Al_Hf near the a-HfO<sub>2</sub>/a-InGaZn<sub>4</sub>O<sub>7</sub> interface, interface 1, depth 1.0 Å into a-HfO<sub>2</sub>, 5 oxygen neighbors
functional: DFT-HSE06
remark: one site in one model; involves a charge at which the stack's own anions bond to each other; not converged with the cell's size; this method missed its lab check
thermodynamic charge-state transition energy (+1/-1) measured from the valence band top of amorphous InGaZn<sub>4</sub>O<sub>7</sub>: 1.41 eV
CTL (+1/-1) depth below the a-InGaZn<sub>4</sub>O<sub>7</sub> CBM: 1.07 eV
thermodynamic charge-state transition energy (+1/-1) measured from the valence band top of amorphous HfO<sub>2</sub>: 1.14 eV
CTL (+1/-1) depth below the a-HfO<sub>2</sub> CBM: 4.41 eV